Computed values

delafossite copper scandium oxide (R-3m, rhombohedral) by HSE => crystal density 4.563 g/cm³, average nearest-neighbor distance 1.903 Å, lattice constant a 3.223 Å, unit-cell parameter c 17.05 Å, average distance from the Cu site to its 2 nearest neighbors 1.832 Å; vs experiment: a = 3.22, c = 17.099 Å (delafossite)
BaSrMnVO6 (F-43m, cubic) by GGA-PBEsol => crystal density 6.257 g/cm³, average nearest-neighbor distance 2.078 Å, lattice constant a 7.680 Å, average distance from the Mn site to its 6 nearest neighbors 1.923 Å
W2GeSn3 (Cm) by r²SCAN => crystal density 11.95 g/cm³, average nearest-neighbor distance 2.787 Å, lattice constant a 9.585 Å, lattice constant b 3.514 Å, unit-cell parameter c 7.063 Å, angle β between the conventional lattice vectors a and c 111.5 deg
Ga4TeSeS2 (P1) by HSE06+D3 => crystal density 4.580 g/cm³, average nearest-neighbor distance 2.398 Å, lattice constant a 7.475 Å, lattice constant b 7.480 Å, unit-cell parameter c 8.600 Å, average distance from the Ga site to its 4 nearest neighbors 2.445 Å
FeRh2Ga (P4/mmm, tetragonal) by GGA-PBEsol => crystal density 10.45 g/cm³, average nearest-neighbor distance 2.574 Å, lattice constant a 2.976 Å, unit-cell parameter c 5.942 Å, average distance from the Ga site to its 14 nearest neighbors 2.745 Å
NaCrHfTe4 (Cm, monoclinic), ↑↓↑↓ spin stacking of (001) planes by r²SCAN => crystal density 5.767 g/cm³, average nearest-neighbor distance 2.857 Å
Mn4CoIr7Al4 (P-43m, cubic) by GGA-PBEsol => crystal density 13.62 g/cm³, average nearest-neighbor distance 2.553 Å, lattice constant a 5.955 Å, average distance from the Ir site to its 8 nearest neighbors 2.585 Å
InI (indium monoiodide) (Fm-3m, cubic) by HSE => crystal density 4.616 g/cm³, average nearest-neighbor distance 3.516 Å, lattice constant a 7.032 Å, average distance from the I site to its 6 nearest neighbors 3.516 Å; vs experiment: InI (orthorhombic, Cmcm): density = 5.32 g/cm³ (298 K)
Sb2RuFeO6 (Cm, monoclinic) by r²SCAN => crystal density 6.168 g/cm³, average nearest-neighbor distance 1.985 Å, lattice constant a 5.805 Å, lattice constant b 5.684 Å, unit-cell parameter c 8.106 Å, angle β between the conventional lattice vectors a and c 91.78 deg
MnIrCoSn (F-43m), -2% uniaxial strain along [110] by GGA-PBEsol => crystal density 12.45 g/cm³, average nearest-neighbor distance 2.621 Å, minimum distance from Mn to its nearest neighbors 2.616 Å, longest Mn–X distance (X = first-shell neighbor) 2.665 Å, mean lateral strain ε_lat 0.737 %
GeS2 (germanium disulphide) (Pa-3, cubic) by r2SCAN+D3(BJ) => crystal density 4.316 g/cm³, average nearest-neighbor distance 2.433 Å, lattice constant a 5.948 Å, closest interatomic contact involving germanium 2.433 Å; vs experiment: GeS2 (orthorhombic, Fdd2): density = 2.94 g/cm³ (single crystal)
In2Ge2O7 (indium digermanate) (P4_32_12, tetragonal) by r²SCAN => crystal density 6.077 g/cm³, average nearest-neighbor distance 1.825 Å, lattice constant a 6.670 Å, unit-cell parameter c 11.96 Å, average distance from the In site to its 7 nearest neighbors 2.251 Å
NiFeSb2O8 (Cmmm, orthorhombic) by r²SCAN => crystal density 6.329 g/cm³, average nearest-neighbor distance 1.941 Å, lattice constant a 6.340 Å, lattice constant b 6.539 Å, unit-cell parameter c 6.151 Å, average distance from the Fe site to its 6 nearest neighbors 1.914 Å
Sr2Mn3Sb2O2 (I4/mmm, tetragonal), ↑↓↑↓ spin stacking of (100) planes by r²SCAN => crystal density 5.684 g/cm³, average nearest-neighbor distance 2.503 Å
Pb2AlNbO6 (Fm-3m, cubic), -1.2% [110] uniaxial strain by HSE => crystal density 8.779 g/cm³, average nearest-neighbor distance 2.092 Å, minimum distance from Al to its nearest neighbors 1.917 Å, longest Al–X distance (X = first-shell neighbor) 1.946 Å, mean lateral strain ε_lat 0.332 %
Ni2Cu7 (Immm, orthorhombic) by GGA-PBEsol => crystal density 9.378 g/cm³, average nearest-neighbor distance 2.468 Å, lattice constant a 2.494 Å, lattice constant b 3.544 Å, unit-cell parameter c 22.53 Å, average distance from the Ni site to its 11 nearest neighbors 2.482 Å
CdZnSe2 (Pmc2_1, orthorhombic) by HSE => crystal density 5.373 g/cm³, average nearest-neighbor distance 2.516 Å, lattice constant a 4.163 Å, lattice constant b 7.276 Å, unit-cell parameter c 6.852 Å, average distance from the Cd site to its 4 nearest neighbors 2.651 Å
PtAu4Mg4 (I4/mmm) by r²SCAN => crystal density 11.68 g/cm³, average nearest-neighbor distance 2.797 Å, lattice constant a 8.999 Å, unit-cell parameter c 3.793 Å, average distance from the Mg site to its 12 nearest neighbors 2.884 Å
1T-HfTe2 (P-3m1) by r2SCAN+D3(BJ) (remark: doubtful: two programs disagree under rev-vdW-DF2) => crystal density 7.818 g/cm³
Mg2B3 (C2/m, monoclinic) by r²SCAN (remark: doubtful: the cell's symmetry or starting geometry may have kept it from a lower structure) => crystal density 1.996 g/cm³, average nearest-neighbor distance 1.888 Å, lattice constant a 5.066 Å, lattice constant b 5.051 Å, unit-cell parameter c 5.300 Å, angle β between the conventional lattice vectors a and c 96.11 deg
SnPbGe3Si (Cm), Cm order with 57% unlike pairs by r²SCAN => crystal density 5.869 g/cm³, average nearest-neighbor distance 2.527 Å, lattice constant a 7.353 Å, lattice constant b 12.73 Å, unit-cell parameter c 7.361 Å, angle β between the conventional lattice vectors a and c 110.1 deg
La4BiAs2Te (Cmmm, orthorhombic) by r²SCAN => crystal density 6.626 g/cm³, average nearest-neighbor distance 3.191 Å
Ta5Nb5Mn2 (Pmm2), Pmm2 order with 34% unlike pairs by r²SCAN => crystal density 12.21 g/cm³, average nearest-neighbor distance 2.706 Å, lattice constant a 3.220 Å, lattice constant b 4.625 Å, unit-cell parameter c 13.51 Å
LiLuNiPb (F-43m, cubic), biaxially strained by +1.5% in the (001) plane by HSE => crystal density 10.50 g/cm³, average nearest-neighbor distance 2.844 Å, minimum distance from Li to its nearest neighbors 2.844 Å, longest Li–X distance (X = first-shell neighbor) 2.844 Å, strain along the (001) plane normal -1.098 %
Ba2Ca2Ag4BiSb3 (Cm, monoclinic) by GGA-PBEsol => crystal density 6.869 g/cm³, average nearest-neighbor distance 2.949 Å, lattice constant a 18.58 Å, lattice constant b 4.778 Å, unit-cell parameter c 8.273 Å, angle β between the conventional lattice vectors a and c 116.4 deg
C12H4Cl4Se2S4 (P-1) by r2SCAN+rVV10 => crystal density 2.359 g/cm³, average nearest-neighbor distance 1.436 Å, lattice constant a 7.149 Å, lattice constant b 8.098 Å, unit-cell parameter c 8.434 Å, average Cl-site bond length (first coordination sphere) 1.727 Å
Sb4SeS (P-3m1, trigonal) by r2SCAN+rVV10 => crystal density 6.021 g/cm³, average nearest-neighbor distance 2.839 Å, lattice constant a 4.086 Å, unit-cell parameter c 22.82 Å, average Sb-site bond length (first coordination sphere) 2.973 Å
C6H12N2O4Sn (C2/c, monoclinic) by rVV10 => crystal density 2.060 g/cm³, average nearest-neighbor distance 1.212 Å, lattice constant a 11.53 Å, lattice constant b 8.024 Å, unit-cell parameter c 10.28 Å, angle β between the conventional lattice vectors a and c 91.67 deg
MnNi12Ag3 (P4/mmm) by GGA-PBEsol => crystal density 9.661 g/cm³, average nearest-neighbor distance 2.513 Å, lattice constant a 3.596 Å, unit-cell parameter c 14.39 Å, average distance from the Mn site to its 12 nearest neighbors 2.490 Å
CdHgSSe (R3m, rhombohedral) by HSE => crystal density 6.401 g/cm³, average nearest-neighbor distance 2.598 Å, lattice constant a 4.266 Å, unit-cell parameter c 41.87 Å, average distance from the Hg site to its 4 nearest neighbors 2.607 Å
Ge3Sn2Se2Te3 (C2/m, monoclinic) by GGA-PBEsol => crystal density 6.350 g/cm³, average nearest-neighbor distance 2.866 Å, lattice constant a 13.88 Å, lattice constant b 4.197 Å, unit-cell parameter c 10.29 Å, angle β between the conventional lattice vectors a and c 119.6 deg
Ru2VO6 (P-42_1m, tetragonal) by r²SCAN => crystal density 6.362 g/cm³, average nearest-neighbor distance 1.921 Å, lattice constant a 4.576 Å, unit-cell parameter c 8.701 Å